## NaLiO (P63/mmc, #194)
MACE-MPA-0 (machine-learned potential) results
E_f: -1.54 eV per atom

## TaSbV2O10 (Pm, #6)
DFT (LDA) results
hole effective mass (harmonic mean over directions): 2.027 m_e

## WMoO6 (P21, #4), sheared by +2.25% between the [100] and [010] axes
HSE06@PBE results
theoretical Eg: 2.92 eV

## ilmenite-type ZnSnO3 (R-3)
DFT-PBEsol results
cell volume per atom: 11.5 A^3/atom

## L12 Au3Cu, +2% uniaxial deformation along [001], cell otherwise fixed
PET-OMAD-S (machine-learned potential) results
lowest zone-centre optic mode frequency (negative when imaginary): 79.61 cm-1

## Ge2Al2Te5 (P-3m1, #164), -1.2% equibiaxial strain in (0001)
DFT (LDA) results
remark: doubtful
DOS near EF (about ±0.2 eV): 0.159 states/eV per atom

## NbWMoS6 (Cm, #8), +1.5% equibiaxial strain in (010)
PBE+D3(BJ) results
cell volume per atom: 18.0 A^3/atom

## YScAlN3 (P3m1, #156)
DFT (r2SCAN) results
cell volume per atom: 11.4 A^3/atom

## WTeO6 (P4/mmm, #123)
PET-OMat-S (machine-learned potential) results
incompressibility: 182 GPa

## MoGeSi (I4mm), +2.4% biaxial strain in the (110) plane
r²SCAN+rVV10 results
theoretical Eg: 0.00 eV

## In4PNSb2 (Pmm2, #25)
DFT-PBEsol results
DOS near EF (about ±0.2 eV): 0.178 states/eV per atom

## Y2TlP3 (P-6m2, #187)
DFT-PBE results
DOS near EF (about ±0.2 eV): 0.267 states/eV per atom

## Ga3Al2InN6 (P31m, #157)
LAK results
electron effective mass: 0.23 m_e

## W2MoSi6 (C2/m)
DFT-PBEsol results
DOS near EF (about ±0.2 eV): 0.087 states/eV per atom

## titanium(II) sulfide (P-6m2, #187), uniaxial strain ε = -2% along [0001]
DFT-PBE results
remark: doubtful
DOS near EF (about ±0.2 eV): 0.224 states/eV per atom

## CuBiS2 (P3m1, #156)
rev-vdW-DF2 results
mass per unit volume: 5.980 g/cm^3
mean nearest-neighbour distance: 2.412 angstrom
lattice parameter a: 3.887 angstrom
lattice parameter c: 7.144 angstrom
Cu-site bond length averaged over the 4 nearest neighbours: 2.292 angstrom
measured: CuBiS2 (emplectite, Pnma): density 6.38 g/cm³